Computed values

formula & symmetry & case & functional & remark & result \\
\hline
Ca2Ir3Si & R-3m & neutral Ir vacancy, 24-atom cell, from the pure elements & r2SCAN+rVV10 & - & E$_{form}$ 1.5 eV \\
CuAg$_9$(101) surface & P4/m & 10.1 Å film & r²SCAN & doubtful: the cell, or its vacuum, may be too small for this result & electron work function 4.0 eV \\
GeTe$_2$(110) surface & I$\bar{4}$2d & 16.4 Å film & PBEsol & - & average nearest-neighbour interatomic distance 2.613 Å; film thickness t from the outermost nuclear positions 14.44 Å; shortest interatomic contact 2.590 Å \\
Al$_6$CuRu$_5$ & Immm & neutral N interstitial defect (N$_{i}$), 24-atom cell, from the pure elements & PBEsol & - & E$_{form}$ 1.0 eV \\
MnCo3 & R-3m & (0001) surface, 15.8 Å film & MACE-MPA-0 (machine-learned potential) & - & γ$_{surf}$ 2.1 J m-2 \\
RuLaGe(100) surface & P4/nmm & 12.9 Å film & r²SCAN & - & electron work function 3.1 eV \\
Fr2MgS2 & Ibam & - & PET-MAD-S 1.6 (machine-learned potential) & - & formation energy per atom -1.4 eV per atom \\
Cu$_2$Ag$_5$Co$_7$ & P3m1 & Cd atom occupying a Cu lattice site (Cd$_{Cu}$) (site 2 of 2), 16.7% Cd & PBEsol & - & density of states N(E) averaged over approximately E$_F$ ± 0.4 eV 0.753 states/eV per atom; near-E$_F$ spin polarization -56.63 %; cell spin magnetic moment 35.11 μ_B; largest local magnetic moment (spin contribution) 1.770 μ_B \\
AuPd$_2$Ba(10$\bar{1}$0) surface & R$\bar{3}$m & 4.0 Å film & MS-B86bl & - & density of states N(E) averaged over approximately E$_F$ ± 0.2 eV 0.456 states/eV per atom \\
SnAg$_2$Se$_3$(010) surface & Imm2 & 18.9 Å film & PBEsol & - & density of states N(E) averaged over approximately E$_F$ ± 0.2 eV 0.095 states/eV per atom \\
SnCo(10$\bar{1}$0) surface & P6$_3$/mmc & 13.3 Å film & r²SCAN & - & density of states N(E) averaged over approximately E$_F$ ± 0.2 eV 0.911 states/eV per atom \\
SnGe7Se3Te5 & Pm & - & HISS & - & calculated widest gap in the density of states around E$_F$ 0.493 eV; calculated E$_{gap}$ (HOMO-LUMO) 0.493 eV \\
Pt$_4$Rh$_4$Mo & I4/mmm & neutral Rh-on-Pt antisite defect (Rh$_{Pt}$), 27-atom cell & r²SCAN & - & mean radial shift ⟨Δr⟩ of the defect's first neighbours (negative if inward) -0.019 Å; largest atomic shift in the host crystal 0.038 Å \\
IrTaCa & P4/nmm & - & optPBE-vdW & doubtful: it includes the strain energy of another functional's geometry & formation energy per atom -0.5 eV per atom \\
Dy1 Ni2 Si2 & I4/mmm & - & PBEsol & - & magnetization M 1.0 μ_B/atom \\
isoferroplatinum (Pt$_3$Fe) & - & Rh atom occupying a Fe lattice site (Rh$_{Fe}$), 1 in 8 & r²SCAN & not the ground state; doubtful & lattice parameter along the a axis 3.891 Å; ⟨d$_{NN}$⟩ (dopant site, 12-fold coordination) 2.777 Å; change in average atomic volume 0.046 % \\
Cu$_2$HfSc$_3$ & P4/mmm & - & HSEsol+SOC & - & density of states N(E) averaged over approximately E$_F$ ± 0.2 eV 0.620 states/eV per atom \\
PtHf$_6$Se$_2$(10$\bar{1}$0) surface & P$\bar{6}$2m & 12.8 Å film & HSE06 & doubtful: it includes the strain energy of another functional's geometry & γ$_{surf}$ 1.2 J m-2 \\
Sn$_4$Mn$_6$LaGe$_2$ & P6/mmm & - & LDA & - & magnetization M 1.0 μ_B/atom \\
CoAuF$_6$ & P$\bar{1}$ & - & r2SCAN+rVV10 & - & largest local magnetic moment (spin contribution) 3.139 μ_B \\
Sn$_5$Ag & Fmmm & neutral Ag-on-Sn antisite defect (Ag$_{Sn}$) (site 2 of 3), 24-atom cell, Sn-rich & PET-OMAD-S (machine-learned potential) & doubtful: it relaxed to a cell whose proportions differ from the given one's by over 8% & E$_{form}$ 0.1 eV \\
Au$_3$AgPd$_{20}$ & I4/mmm & - & HSE06 & doubtful: it includes the strain energy of another functional's geometry & formation energy per atom 0.0 eV per atom \\
NiZrSi & Pnma & neutral P interstitial defect (P$_{i}$), 24-atom cell, from the pure elements & AM05 & doubtful: it includes the strain energy of another functional's geometry & E$_{form}$ 0.8 eV \\
ordered ScNbFeSi$_{0.5}$Ge$_{1.5}$ & Cm & - & PBEsol & - & density of states N(E) averaged over approximately E$_F$ ± 0.4 eV 0.722 states/eV per atom; ScNbFeSi$_2$–ScNbFeGe$_2$ mixing energy (C2/m endmembers as reference) -27.56 meV/atom \\